According to DFT-PBEsol, CdClI3Rb2 (Immm) (remark: doubtful: the cell and its end members may not have kept one structure) has a mixing energy relative to Rb2CdCl4 and Rb2CdI4 in the I4/mmm structure of -1.702 meV/atom.